Computed values

Task: estimate the HSE06 ΔSCF on r2SCAN+rVV10 geometries result for an N atom (in C12H33N4Zr; bonded to H, 2 C and Zr; donating an H bond to O) of reacted Zr(NEtMe)4 (turned into C12H33N4Zr (with H from the slab, on O)) on β-Si3N4 (0001) with surface densities of 6.0 nm⁻² for OH and 6.0 nm⁻² for NH (at a coverage of 0.67/nm²) (remark: its lab check passed, but had no case like this; the surface is metastable, as it has a lower form; other products may be lower).
Answer: N 1s binding energy (referenced to the vacuum level of the adsorbate-free surface, calibrated to one measured line) 405.56 eV and N 1s relative binding energy (substrate line set to zero) 2.65 eV